Computed values

Compound; Space group; Functional; Result
Y2InCu3O6; C2/m; PBEsol; "density 5.465 g/cm³; mean distance to the nearest neighbour 1.919 Å; lattice constant a 5.981 Å; lattice constant b 10.36 Å; lattice constant c 6.025 Å; β of the conventional cell 109.4 °"
Mg3Si2GeN6; P31m; PBEsol; "density 3.526 g/cm³; mean distance to the nearest neighbour 1.802 Å; lattice constant a 5.415 Å; lattice constant c 5.300 Å; mean distance from Ge to its nearest neighbour 1.752 Å; mean distance from Si to its nearest neighbour 1.645 Å"
Sr2Br2ClI; P3m1; r2SCAN; "density 2.938 g/cm³; mean distance to the nearest neighbour 2.985 Å; lattice constant a 5.162 Å; lattice constant c 12.19 Å; mean distance from Br to its 2 nearest neighbours 2.955 Å; mean distance from Cl to its 2 nearest neighbours 2.980 Å"
Hg4SeSTe2; Pm; LDA; "density 8.087 g/cm³; mean distance to the nearest neighbour 2.622 Å; mean distance from Se to its 4 nearest neighbours 2.673 Å; mean distance from S to its 4 nearest neighbours 2.577 Å"
SnSiS4; I-4; PBE; "density 2.852 g/cm³; mean distance to the nearest neighbour 2.197 Å; mean distance from Sn to its 4 nearest neighbours 2.446 Å; mean distance from Si to its 4 nearest neighbours 2.147 Å"
LaYAl2O6; R32; PBE; "density 5.813 g/cm³; mean distance to the nearest neighbour 2.003 Å; lattice constant a 5.362 Å; lattice constant c 13.00 Å; mean distance from La to its 12 nearest neighbours 2.686 Å; mean distance from Y to its 12 nearest neighbours 2.679 Å"
Al2Ga4PN5; P1; PBEsol; "density 4.856 g/cm³; mean distance to the nearest neighbour 1.948 Å; lattice constant a 5.642 Å; lattice constant b 5.658 Å; lattice constant c 5.659 Å; mean distance from Ga to its 3 nearest neighbours 1.976 Å"
L12 Ni3Pd; -; PBEsol; "density 10.18 g/cm³; mean distance to the nearest neighbour 2.535 Å; lattice constant a 3.586 Å; mean distance from Ni to its 12 nearest neighbours 2.535 Å; mean distance from Pd to its 12 nearest neighbours 2.535 Å"